Simulation summary

With r2SCAN meta-GGA, we obtain for the Zn–Be complex (Zn$_{\mathrm{Ga}}$–Be$_{\mathrm{i}}$) in gallium(III) nitride (GaN) (defect charge +1, Cs point symmetry) a mean distance from Be to 2 N neighbours (for the defect's Be) of 1.653 Å and a net spin moment of 0 μB.